With DFT-HSE06, we obtain for H$_{i}$-Si$_{Al}$ in theta-Al$_2$O$_3$ (C2/m) (charge +1, spin 1/2, on the Al site with 4 O at a mean 1.77 Å, about C1 symmetry, nucleus: H with 1 O at 1.41 Å, part of the defect and with the most spin) (remark: this charge is never the stable one) a smallest-magnitude principal value of the ¹H hyperfine tensor of 709 MHz, a middle principal ¹H HFC value by magnitude of 723 MHz and a ¹H A-tensor principal component of greatest magnitude of 760 MHz.